First-principles data

Q: What does transition-state theory on r2SCAN+rVV10 give for bis(cyclopentadienyl)dihydridomolybdenum adsorbed on a full inhibitor layer of bis(dimethylamino)dimethylsilane (bound by SiMe2(NMe2)2 + H* → SiC4H12N* + C2H7N; 1.8 per nm²) on a-Al₂O₃ with an OH site density of 7.2 sites/nm² (1.11 nm² supercell) (remark: not checked against measurements; one patch of a glass that a learned potential made; the slab has a lower form; with estimated vibrations)?
A: The activation energy of non-dissociative desorption at 250 °C (Arrhenius) is 0.48 eV, the base-10 logarithm of the Arrhenius A factor for non-dissociative desorption in s⁻¹ at 250 °C is 17.0, the log10 k_des (k_des in s⁻¹) for desorption of the intact molecule at 150 °C is 11.3 and the log10 k_des (k_des in s⁻¹) for desorption of the intact molecule at 250 °C is 12.5.

Task: estimate the transition-state theory on r2SCAN+rVV10 result for Mo(C6H6)2 adsorbed on a full inhibitor layer of bis(dimethylamino)dimethylsilane (bound by SiMe2(NMe2)2 + H* → SiC4H12N* + C2H7N; 2.1 per nm²) on amorphous SiO2 with 4.1 OH per nm² (1.45 nm² cell) (remark: not checked against measurements; a structure isn't fully relaxed; one patch of a glass that a learned potential made; the slab has a lower form; with estimated vibrations).
Answer: activation energy of non-dissociative desorption at 250 °C (Arrhenius) 0.60 eV, base-10 logarithm of the Arrhenius A factor for non-dissociative desorption in s⁻¹ at 250 °C 16.4, log10 k_des (k_des in s⁻¹) for desorption of the intact molecule at 150 °C 9.2, log10 k_des (k_des in s⁻¹) for desorption of the intact molecule at 250 °C 10.6 and log10 k_des (k_des in s⁻¹) for desorption of the intact molecule at 350 °C 11.5

Q: What does transition-state theory on optB88-vdW//r2SCAN+rVV10 give for H2O adsorbed on a full inhibitor layer of benzotriazole (bound by benzotriazole + NH2* → C6H4N3* + NH3; 3.4 per nm²) on amorphous Si₃N₄ surface with 4.3 NH₂ nm⁻² and 4.3 NH nm⁻² (1.16 nm² supercell) (remark: r2SCAN+rVV10 missed its lab check on layers' densities and losses; one patch of a glass that a learned potential made; the slab has a lower form)?
A: The activation energy of non-dissociative desorption at 250 °C (Arrhenius) is 0.54 eV, the log10 k_des (k_des in s⁻¹) for desorption of the intact molecule at 150 °C is 9.3, the log10 k_des (k_des in s⁻¹) for desorption of the intact molecule at 250 °C is 10.5, the log10 k_des (k_des in s⁻¹) for desorption of the intact molecule at 350 °C is 11.4 and the log10 k_des (k_des in s⁻¹) for desorption of the intact molecule at 450 °C is 11.9.

Task: estimate the transition-state theory on optB88-vdW//r2SCAN+rVV10 result for trimethylaluminium adsorbed on a full inhibitor layer of bis(dimethylamino)dimethylsilane (bound by SiMe2(NMe2)2 → SiC4H12N* + C2H6N*; 1.3 per nm²) on bare W(110) (1.48 nm² cell) (remark: not checked against measurements; with estimated vibrations).
Answer: activation energy of non-dissociative desorption at 250 °C (Arrhenius) 0.47 eV, log10 k_des (k_des in s⁻¹) for desorption of the intact molecule at 150 °C 10.2, log10 k_des (k_des in s⁻¹) for desorption of the intact molecule at 250 °C 11.3 and log10 k_des (k_des in s⁻¹) for desorption of the intact molecule at 350 °C 12.1

Task: estimate the transition-state theory on HSE06-D3(BJ)//r2SCAN+rVV10 result for tetrakis(tert-butoxo)hafnium adsorbed on a full inhibitor layer of aniline (bound by aniline + OH* → C6H6N* + H2O; 4.2 per nm²), less one molecule per cell, on a-HfO₂ with an OH site density of 6.7 sites/nm² (1.19 nm² supercell) (remark: not checked against measurements; crowded by its periodic images; one patch of a glass that a learned potential made; with estimated vibrations).
Answer: activation energy of non-dissociative desorption at 250 °C (Arrhenius) 1.09 eV, log10 k_des (k_des in s⁻¹) for desorption of the intact molecule at 150 °C 7.9, log10 k_des (k_des in s⁻¹) for desorption of the intact molecule at 250 °C 10.4 and log10 k_des (k_des in s⁻¹) for desorption of the intact molecule at 350 °C 12.0

Task: estimate the transition-state theory on r2SCAN+rVV10 result for HfCl4 adsorbed on a full inhibitor layer of trichloro(propyl)silane (bound by Si(nPr)Cl3 → SiC3H7Cl* + 2 Cl*; 1.3 per nm²), less one molecule per cell, on bare Ru(0001) (1.57 nm² cell) (remark: not checked against measurements; with estimated vibrations).
Answer: activation energy of non-dissociative desorption at 250 °C (Arrhenius) 2.94 eV, base-10 logarithm of the Arrhenius A factor for non-dissociative desorption in s⁻¹ at 250 °C 17.6, log10 k_des (k_des in s⁻¹) for desorption of the intact molecule at 150 °C -17.4, log10 k_des (k_des in s⁻¹) for desorption of the intact molecule at 250 °C -10.7 and log10 k_des (k_des in s⁻¹) for desorption of the intact molecule at 350 °C -6.2